Q: What does r²SCAN + spin-orbit coupling give for electrons in BaAg₂GeSe₃S in P1, #1 (remark: The undoped crystal's own electrons and holes change the coefficient by 10 μV/K or more up to 10¹⁹ per cm³ at 900 K, and the second set's often at heavier doping and lower temperature too. Those values hang on the gap, and on giving electrons and holes the same relaxation time. r2SCAN usually makes a gap too narrow. HSE06 gives these bands a gap of 1.13 eV)?
A: The highest power factor over relaxation time (300 K) is 5.4 ×10¹⁰ W/(m K² s), the highest power factor over relaxation time (600 K) is 15 ×10¹⁰ W/(m K² s) and the highest power factor over relaxation time (900 K) is 25 ×10¹⁰ W/(m K² s).

Task: estimate the r²SCAN + spin-orbit coupling result for holes in CaAl₁₂Si₄O₂₇ in P-3, #147 (remark: The holes are so heavy that they may hop rather than move in bands, which the calculation assumes).
Answer: highest power factor over relaxation time (300 K) 9.9 ×10¹⁰ W/(m K² s), highest power factor over relaxation time (600 K) 12 ×10¹⁰ W/(m K² s) and highest power factor over relaxation time (900 K) 13 ×10¹⁰ W/(m K² s)

Q: What does r²SCAN + spin-orbit coupling give for holes in La₃AlS₆ in Cmc2₁, #36?
A: The highest power factor over relaxation time (300 K) is 7.9 ×10¹⁰ W/(m K² s), the highest power factor over relaxation time (600 K) is 14 ×10¹⁰ W/(m K² s) and the highest power factor over relaxation time (900 K) is 18 ×10¹⁰ W/(m K² s).

Q: What does HSE06 + spin-orbit coupling give for electrons in Mg₂ZnCrN₄ in I-42m, #121?
A: The highest power factor over relaxation time (300 K) is 5.5 ×10¹⁰ W/(m K² s), the highest power factor over relaxation time (600 K) is 16 ×10¹⁰ W/(m K² s) and the highest power factor over relaxation time (900 K) is 28 ×10¹⁰ W/(m K² s).

Q: What does HSE06 + spin-orbit coupling give for holes in Lu3BiO3 in C2/m?
A: The highest power factor over relaxation time (300 K) is 19 ×10¹⁰ W/(m K² s), the highest power factor over relaxation time (600 K) is 43 ×10¹⁰ W/(m K² s) and the highest power factor over relaxation time (900 K) is 66 ×10¹⁰ W/(m K² s).

Q: What does r²SCAN + spin-orbit coupling give for holes in Ba₂Cu₂HfSe₅ in C2/m, #12 (remark: The undoped crystal's own electrons and holes change the coefficient by 10 μV/K or more up to 10¹⁸ per cm³ at 300 K, up to 10¹⁹ at 600 K and up to 10²⁰ at 900 K, and the second set's often at heavier doping and lower temperature too. Those values, of which some even have their sign reversed, hang on the gap, and on giving electrons and holes the same relaxation time. r2SCAN usually makes a gap too narrow. HSE06 gives these bands a gap of 0.67 eV)?
A: The highest power factor over relaxation time (300 K) is 6.1 ×10¹⁰ W/(m K² s), the highest power factor over relaxation time (600 K) is 18 ×10¹⁰ W/(m K² s) and the highest power factor over relaxation time (900 K) is 30 ×10¹⁰ W/(m K² s).

Task: estimate the r²SCAN + spin-orbit coupling result for electrons in La2HfO5 in Pnma.
Answer: highest power factor over relaxation time (with a coefficient of at least 100 microvolt per K, 300 K) 3.1 ×10¹⁰ W/(m K² s)

Task: estimate the r²SCAN + spin-orbit coupling result for holes in CaLaBiTe in R3m, #160 (remark: The undoped crystal's own electrons and holes change the coefficient by 10 μV/K or more up to 10¹⁹ per cm³ at 300 K, up to 10¹⁹ at 600 K and up to 10²⁰ at 900 K, and the second set's often at heavier doping and lower temperature too. Those values, of which some even have their sign reversed, hang on the gap, and on giving electrons and holes the same relaxation time. r2SCAN usually makes a gap too narrow. HSE06 gives these bands a gap of 0.14 eV).
Answer: highest power factor over relaxation time (with a coefficient of at least 100 microvolt per K, 300 K) 3.0 ×10¹⁰ W/(m K² s)

Task: estimate the HSE06 + spin-orbit coupling result for electrons in YBi(AsO₄)₂ in I-4m2, #119.
Answer: highest power factor over relaxation time (300 K) 7.8 ×10¹⁰ W/(m K² s), highest power factor over relaxation time (600 K) 19 ×10¹⁰ W/(m K² s) and highest power factor over relaxation time (900 K) 31 ×10¹⁰ W/(m K² s)

Q: What does HSE06 + spin-orbit coupling give for electrons in Bi₄O₄Se₃ in Amm2, #38?
A: The highest power factor over relaxation time (300 K) is 5.8 ×10¹⁰ W/(m K² s), the highest power factor over relaxation time (600 K) is 15 ×10¹⁰ W/(m K² s) and the highest power factor over relaxation time (900 K) is 26 ×10¹⁰ W/(m K² s).

Task: estimate the HSE06 + spin-orbit coupling result for electrons in Cs₂RbBiF₆ in Fm-3m, #225 (remark: The electrons are so heavy that they may hop rather than move in bands, which the calculation assumes).
Answer: highest power factor over relaxation time (300 K) 16 ×10¹⁰ W/(m K² s), highest power factor over relaxation time (600 K) 16 ×10¹⁰ W/(m K² s) and highest power factor over relaxation time (900 K) 13 ×10¹⁰ W/(m K² s)

Q: What does HSE06 + spin-orbit coupling give for holes in HgCd₂Te₃ in Cmc2₁, #36?
A: The highest power factor over relaxation time (300 K) is 4.6 ×10¹⁰ W/(m K² s), the highest power factor over relaxation time (600 K) is 13 ×10¹⁰ W/(m K² s) and the highest power factor over relaxation time (900 K) is 24 ×10¹⁰ W/(m K² s).

Task: estimate the r²SCAN + spin-orbit coupling result for electrons in Ba₂GeTe₂S₂ in P2₁/m, #11 (remark: The undoped crystal's own electrons and holes change the coefficient by 10 μV/K or more up to 10¹⁸ per cm³ at 900 K, and the second set's often at heavier doping and lower temperature too. Those values hang on the gap, and on giving electrons and holes the same relaxation time. r2SCAN usually makes a gap too narrow. HSE06 gives these bands a gap of 1.49 eV).
Answer: highest power factor over relaxation time (with a coefficient of at least 100 microvolt per K, 300 K) 6.5 ×10¹⁰ W/(m K² s)

Task: estimate the HSE06 + spin-orbit coupling result for holes in Be₂GeSiAs₄ in I-4, #82.
Answer: highest power factor over relaxation time (with a coefficient of at least 100 microvolt per K, 300 K) 6.9 ×10¹⁰ W/(m K² s), highest power factor over relaxation time (with a coefficient of at least 100 microvolt per K, 600 K) 28 ×10¹⁰ W/(m K² s) and highest power factor over relaxation time (with a coefficient of at least 100 microvolt per K, 900 K) 58 ×10¹⁰ W/(m K² s)

Q: What does r²SCAN + spin-orbit coupling give for holes in Cs₅Nb₂S₄Cl₉ in Immm, #71?
A: The highest power factor over relaxation time (300 K) is 8.1 ×10¹⁰ W/(m K² s), the highest power factor over relaxation time (600 K) is 9.7 ×10¹⁰ W/(m K² s) and the highest power factor over relaxation time (900 K) is 9.5 ×10¹⁰ W/(m K² s).

Q: What does r²SCAN + spin-orbit coupling give for electrons in Ge2SeS3 in Cm?
A: The highest power factor over relaxation time (with a coefficient of at least 100 microvolt per K, 600 K) is 8.6 ×10¹⁰ W/(m K² s) and the highest power factor over relaxation time (with a coefficient of at least 100 microvolt per K, 900 K) is 19 ×10¹⁰ W/(m K² s).

Q: What does r²SCAN + spin-orbit coupling give for holes in HgCd₂S₃ in Cmc2₁, #36 (remark: The undoped crystal's own electrons and holes change the coefficient by 10 μV/K or more up to 10¹⁸ per cm³ at 900 K, and the second set's often at heavier doping and lower temperature too. Those values hang on the gap, and on giving electrons and holes the same relaxation time. r2SCAN usually makes a gap too narrow. HSE06 gives these bands a gap of 1.60 eV)?
A: The highest power factor over relaxation time (300 K) is 10 ×10¹⁰ W/(m K² s), the highest power factor over relaxation time (600 K) is 30 ×10¹⁰ W/(m K² s) and the highest power factor over relaxation time (900 K) is 51 ×10¹⁰ W/(m K² s).

Task: estimate the HSE06 + spin-orbit coupling result for holes in wurtzite-kesterite Ag₂ZnSiS₄.
Answer: highest power factor over relaxation time (300 K) 9.2 ×10¹⁰ W/(m K² s), highest power factor over relaxation time (600 K) 23 ×10¹⁰ W/(m K² s) and highest power factor over relaxation time (900 K) 30 ×10¹⁰ W/(m K² s)

Q: What does r²SCAN + spin-orbit coupling give for electrons in NaB3H8 in Pmn21?
A: The highest power factor over relaxation time (300 K) is 9.6 ×10¹⁰ W/(m K² s), the highest power factor over relaxation time (600 K) is 22 ×10¹⁰ W/(m K² s) and the highest power factor over relaxation time (900 K) is 35 ×10¹⁰ W/(m K² s).

Q: What does r²SCAN + spin-orbit coupling give for holes in Li3BS3 in Pnma?
A: The highest power factor over relaxation time (300 K) is 16 ×10¹⁰ W/(m K² s), the highest power factor over relaxation time (600 K) is 28 ×10¹⁰ W/(m K² s) and the highest power factor over relaxation time (900 K) is 31 ×10¹⁰ W/(m K² s).

Task: estimate the HSE06 + spin-orbit coupling result for electrons in Ga2AlTe3 in C2/m.
Answer: highest power factor over relaxation time (300 K) 14 ×10¹⁰ W/(m K² s), highest power factor over relaxation time (600 K) 45 ×10¹⁰ W/(m K² s) and highest power factor over relaxation time (900 K) 78 ×10¹⁰ W/(m K² s)

Task: estimate the HSE06 + spin-orbit coupling result for electrons in Mg₃Nb₂O₈ in Cmce, #64.
Answer: highest power factor over relaxation time (300 K) 8.3 ×10¹⁰ W/(m K² s), highest power factor over relaxation time (600 K) 12 ×10¹⁰ W/(m K² s) and highest power factor over relaxation time (900 K) 14 ×10¹⁰ W/(m K² s)

Q: What does r²SCAN + spin-orbit coupling give for electrons in SrAl₂Si₂ in P-3m1, #164 (remark: The undoped crystal's own electrons and holes change the coefficient by 10 μV/K or more up to 10²⁰ per cm³ at 300 K, up to 10²⁰ at 600 K and up to 10²⁰ at 900 K, and the second set's often at heavier doping and lower temperature too. Those values hang on the overlap, and on giving electrons and holes the same relaxation time. r2SCAN can close a real gap. HSE06 gives these bands no gap)?
A: The highest power factor over relaxation time (300 K) is 8.8 ×10¹⁰ W/(m K² s), the highest power factor over relaxation time (600 K) is 30 ×10¹⁰ W/(m K² s) and the highest power factor over relaxation time (900 K) is 55 ×10¹⁰ W/(m K² s).

Q: What does HSE06 + spin-orbit coupling give for holes in Sr4N2S in Cmcm?
A: The highest power factor over relaxation time (300 K) is 6.0 ×10¹⁰ W/(m K² s), the highest power factor over relaxation time (600 K) is 14 ×10¹⁰ W/(m K² s) and the highest power factor over relaxation time (900 K) is 19 ×10¹⁰ W/(m K² s).

Task: estimate the r²SCAN + spin-orbit coupling result for holes in Sc₃IrC₄ in Immm, #71 (remark: The undoped crystal's own electrons and holes change the coefficient by 10 μV/K or more up to 10²¹ per cm³ at 300 K, up to 10²¹ at 600 K and up to 10²¹ at 900 K, and the second set's often at heavier doping and lower temperature too. Those values hang on the overlap, and on giving electrons and holes the same relaxation time. r2SCAN can close a real gap).
Answer: highest power factor over relaxation time (300 K) 1.4 ×10¹⁰ W/(m K² s), highest power factor over relaxation time (600 K) 5.4 ×10¹⁰ W/(m K² s) and highest power factor over relaxation time (900 K) 9.7 ×10¹⁰ W/(m K² s)

Task: estimate the r²SCAN + spin-orbit coupling result for holes in ZnGa2Te4 in P-42m (remark: The undoped crystal's own electrons and holes change the coefficient by 10 μV/K or more up to 10¹⁸ per cm³ at 900 K, and the second set's often at heavier doping and lower temperature too. Those values hang on the gap, and on giving electrons and holes the same relaxation time. r2SCAN usually makes a gap too narrow. HSE06 gives these bands a gap of 1.08 eV).
Answer: highest power factor over relaxation time (with a coefficient of at least 100 microvolt per K, 600 K) 24 ×10¹⁰ W/(m K² s)

Q: What does r²SCAN + spin-orbit coupling give for electrons in La₄O₄Se₂S in Amm2, #38?
A: The highest power factor over relaxation time (300 K) is 14 ×10¹⁰ W/(m K² s), the highest power factor over relaxation time (600 K) is 39 ×10¹⁰ W/(m K² s) and the highest power factor over relaxation time (900 K) is 62 ×10¹⁰ W/(m K² s).

Q: What does r²SCAN + spin-orbit coupling give for electrons in WO3 in Cmcm?
A: The highest power factor over relaxation time (300 K) is 18 ×10¹⁰ W/(m K² s), the highest power factor over relaxation time (600 K) is 43 ×10¹⁰ W/(m K² s) and the highest power factor over relaxation time (900 K) is 68 ×10¹⁰ W/(m K² s).

Task: estimate the HSE06 + spin-orbit coupling result for holes in CaP7 in P21/c.
Answer: highest power factor over relaxation time (300 K) 9.0 ×10¹⁰ W/(m K² s), highest power factor over relaxation time (600 K) 19 ×10¹⁰ W/(m K² s) and highest power factor over relaxation time (900 K) 25 ×10¹⁰ W/(m K² s)

Q: What does r²SCAN + spin-orbit coupling give for holes in Pb3O4 in Pbam?
A: The highest power factor over relaxation time (with a coefficient of at least 100 microvolt per K, 300 K) is 3.1 ×10¹⁰ W/(m K² s) and the highest power factor over relaxation time (with a coefficient of at least 100 microvolt per K, 600 K) is 8.8 ×10¹⁰ W/(m K² s).

Task: estimate the HSE06 + spin-orbit coupling result for holes in ZnSnAsP in I2₁2₁2₁, #24.
Answer: highest power factor over relaxation time (with a coefficient of at least 100 microvolt per K, 300 K) 7.9 ×10¹⁰ W/(m K² s) and highest power factor over relaxation time (with a coefficient of at least 100 microvolt per K, 600 K) 33 ×10¹⁰ W/(m K² s)

Task: estimate the r²SCAN + spin-orbit coupling result for electrons in Li5Pt2H9 in I4/mcm (remark: The undoped crystal's own electrons and holes change the coefficient by 10 μV/K or more up to 10¹⁸ per cm³ at 300 K, up to 10¹⁹ at 600 K and up to 10²⁰ at 900 K, and the second set's often at heavier doping and lower temperature too. Those values hang on the gap, and on giving electrons and holes the same relaxation time. r2SCAN usually makes a gap too narrow. HSE06 gives these bands a gap of 0.78 eV).
Answer: highest power factor over relaxation time (300 K) 2.9 ×10¹⁰ W/(m K² s), highest power factor over relaxation time (600 K) 8.0 ×10¹⁰ W/(m K² s) and highest power factor over relaxation time (900 K) 14 ×10¹⁰ W/(m K² s)